How well do first-principles methods describe AgI (Fm-3m)?

Bulk modulus. Measurements give 26 GPa (B1, 298 K, high-pressure phase, extrapolated to zero pressure, Birch-Murnaghan fit with K0' assumed 5.4, high-pressure X-ray diffraction). Calculations give 43 GPa with r2SCAN+rVV10, 38.05 GPa with PBE+D3, 34.94 GPa with PET-OMat-S (machine-learned potential), 59.14 GPa with GFN1-xTB (tight binding), 39.1 GPa with r2SCAN meta-GGA, 40.72 GPa with AFQMC, 42.55 GPa with PET-OMAD-S (machine-learned potential), 55.9 GPa with PBEsol+D3(BJ) and 46.98 GPa with DFT (PBEsol).